At the DFT (r2SCAN) level, the (112) CrFe₂Rh surface (space group I4/mmm) (terminated by CrFe₂Rh over CrFe₂Rh) shows an electron work function of 4.73 eV.
According to DFT (r2SCAN), the (101) Ho₂CoIn₈ surface (space group P4/mmm) (terminated by half a layer of In over In and Ho) has an electron work function of 3.92 eV.